When a neutral calcium-on-iridium antisite defect (CaIr) in IrMg4Ca (space group Pmma, #51) (24 atoms per supercell) is calculated with mBEEF, the density of states within about 0.4 eV of the Fermi energy is 0.547 states/eV per atom.
We ran r2SCAN on a neutral cesium-site vacancy (VCs) in CsTe4 (space group P21/c, #14) (40 atoms per supercell) and found that its average outward displacement of the defect's nearest neighbors is -0.005 angstrom and its largest displacement of a host atom is 0.154 angstrom.
When a neutral tellurium-site vacancy (VTe) in PtZrS3Te (space group P3m1, #156) (24 atoms per supercell) is calculated with r2SCAN+rVV10, the theoretical energy of the lowest unoccupied state relative to the highest occupied state is 0.081 eV.
We ran BEEF-vdW on Sn substituting for Mn in Ca3MnNiO6 (space group R-3c) (1 in 4) (remark: not the ground state) and found that its total magnetic moment per cell is 17 μ_B and its max. atomic spin moment ms is 2.691 μ_B.
We ran r2SCAN on a neutral H interstitial in Hf3Zr2C5 (space group I4/mmm) (50-atom cell) and found that its density of states within about 0.4 eV of the Fermi energy is 0.131 states/eV per atom.
We ran HSE06 on a substitutional cobalt impurity at the rhodium site (CoRh) (site 2 of 2) in RhRu3 (space group P-6m2, #187) (11.1% Co doping) and found that its density of states within about 0.4 eV of the Fermi energy is 0.683 states/eV per atom, its spin polarization P close to the Fermi level is -0.86 % and its max. atomic spin moment ms is 2.314 μ_B.
When Ba6SSe3Te2 (space group C2/m) is calculated with HSE06, the theoretical widest gap in the density of states around EF is 2.493 eV and the theoretical energy of the lowest unoccupied state relative to the highest occupied state is 2.493 eV.
We ran HSE06 on the Pd13Rh2 (100) surface (space group P-1, #2) (9.0-Å-thick slab) and found that its magnetic moment per atom is 0.58 μB per atom.
When the (100) surface of CuZrP2 (space group P4/nmm) (7.1 Å film) is calculated with PET-OMAD-S (machine-learned potential), the surface energy σ is 1.56 J m⁻².
When the (010) surface of BaPdO3 (space group C2/m) (5.6 Å film) is calculated with HISS, the theoretical VBM–CBM gap is 3.99 eV.
When the Al5Ni (110) surface (space group P4/mmm, #123) (5.9-Å-thick slab) is calculated with EAM (force field), the surface energy σ is 1.19 J m⁻².
When a substitutional germanium impurity at the aluminum site (GeAl) (site 3 of 3) in Al3Ga2In2N7 (space group Cm, #8) (1/6 substitution) is calculated with r2SCAN, the cell length a is 23.34 angstrom, the lattice parameter b is 3.237 angstrom, the unit-cell edge length c is 4.608 angstrom, the average distance from the dopant site to its 4 nearest neighbors is 1.917 angstrom and the relative change in mean atomic volume is 1.522 %.